| Formula | Symmetry | Case | Functional | Cohesive energy per atom [eV per atom] | lab value |
|---|---|---|---|---|---|
| perovskite potassium magnesium fluoride | - | - | r2SCAN meta-GGA | 4.61 | - |
| SiI4 | Pa-3 | - | r2SCAN meta-GGA | 2.36 | cohesive energy = 2.18 eV per atom (heats of formation) |
| tetragonal BiOCl | P4/nmm | - | r2SCAN meta-GGA | 3.56 | - |
| CsNbB2O6 | Pmn21 | - | r2SCAN+rVV10 | 6.47 | - |
| stephanite (Ag5SbS4) | - | - | r2SCAN+rVV10 | 3.27 | - |
| alpha-silver orthovanadate | - | - | r2SCAN meta-GGA | 4.33 | - |
| β-strontium cyanamide | - | - | r2SCAN meta-GGA | 5.72 | - |
| 3C-gallium phosphide | - | r2SCAN-optimized structure | AFQMC | 3.76 | cohesive energy = 3.65 eV per atom (zincblende) |